## CaCuAs (P63/mmc)
r2SCAN results
E_form: -0.95 eV atom⁻¹

## ordered Ba1.5Sr0.5CaMoO6 (P-4m2)
r2SCAN results
magnetization M: 0.00 μ_B/atom

## Ruddlesden–Popper Sr4Ti3O10
r2SCAN+rVV10 results
density: 5.10 g/cc
energy relative to competing phases: -1 meV per atom
cohesive energy of the solid: 6.49 eV atom⁻¹

## RbAgC2 (P4/mmm)
r2SCAN results
computed band gap: 2.81 eV